DFT results

## unsupported (011) nanosheet comprising 8 cationic layers of orthorhombic Pca21-ZrO2, P ∥ c, 5 H2O(ads) per face, 38 Å² cell
LDA on r2SCAN+rVV10 geometries results
remark: the same calculation in r2SCAN+rVV10 missed its lab check; includes the effect of the field from its faces' net charge; rough, as the bare film leaves this phase
E_ads per H2O on the clean slab (negative if exothermic): -1.299 eV

## unsupported (001) nanosheet comprising 6 cationic layers of orthorhombic Pca21-HfO2, polar c axis, 1 O replaced by N on the positive surface and as many H⁺ adsorbed on the negative surface per 26 Å² cell
r2SCAN+rVV10 results
remark: not checked against measurements; rough, as the bare film leaves this phase
reaction energy per pair of surface charges added to the bare film, consuming NH3 and releasing H2O (negative = favorable): 2.905 eV